TiMo3CN3 (space group P3m1) / GGA-PBEsol / room-temperature resistivity: 64 uOhm cm
Ba2RuZnO6 (space group Fm-3m, No. 225) / r²SCAN (remark: not the ground state) / V/N: 13 Å³ per atom
SrAuSb (space group P-6m2, No. 187), +1.6% [11-20] uniaxial strain, lateral dimensions fixed / MACE-MPA-0 (machine-learned potential) (remark: without LO-TO splitting) / maximum zone-center phonon frequency (no LO-TO splitting): 136 cm⁻¹
TaWV2C4 (space group P3m1) / r²SCAN+SOC / formation enthalpy: -0.2 eV atom⁻¹
V5Mo2 (space group I4/mmm) / PET-OMAD-S (machine-learned potential) / bulk modulus B0: 191 GPa
HfPt2 (space group I4/mmm, No. 139) / PET-OMat-S (machine-learned potential) / bulk modulus B0: 190 GPa
CaAg3Ga2 (space group Cmmm, No. 65), ε_biax = +2% in the (001) plane, all other strains zero / rev-vdW-DF2 / average DOS within approximately ±0.2 eV of the Fermi level: 0.367 states/eV per atom / avg. in-plane stress (+ = tension): 2.680 GPa
SnGe2SiO8 (space group Immm) / r²SCAN / bulk modulus B0: 241 GPa
SnGeSi (space group P-3m1), +1.8% shear strain between [11-20] and [1-100] / GGA-PBEsol (remark: without LO-TO splitting) / maximum zone-center phonon frequency (no LO-TO splitting): 409 cm⁻¹
TaCu2Al (space group P4/mmm, No. 123) / AM05 / V/N: 14 Å³ per atom
Hg2Cd4TeSSe4 (space group Cm) / HSE06 / formation enthalpy: -0.6 eV atom⁻¹
AsSeI (space group P21/m, No. 11) / HSE06+D3(BJ) / highest Γ-point phonon frequency of the simulation cell: 262.4 cm⁻¹
ordered HfTa0.5Nb0.5Ge (space group P-4m2, No. 115) / GGA-PBEsol (remark: without LO-TO splitting) / maximum zone-center phonon frequency (no LO-TO splitting): 277 cm⁻¹
InTaO4 (space group Cmmm) / WC (remark: doubtful: it includes the strain energy of another functional's geometry) / formation enthalpy: -2.4 eV atom⁻¹
Zr3Cu3SiGe2 (space group P-62m, No. 189) / r²SCAN / theoretical density: 7.369 g/cm3 / nearest-neighbor distance averaged over all atoms: 2.573 Å / lattice constant a: 6.526 Å / unit-cell edge length c: 3.896 Å / average distance from the Zr site to its 15 nearest neighbors: 3.040 Å
ordered Mg0.5Zn1.5Ni (space group P6/mmm, No. 191) / PET-OMat-S (machine-learned potential) (remark: without LO-TO splitting) / maximum zone-center phonon frequency (no LO-TO splitting): 308 cm⁻¹